First-principles data

Calculations on InGeSiAs in Pmn21 with DD-RSH-CAM with spin-orbit coupling yield a calculated energy gap of 0.89 eV.
Calculations on rhombohedral Mg3BiSb in R3m with HSE06+D3 yield a calculated energy gap of 0.70 eV.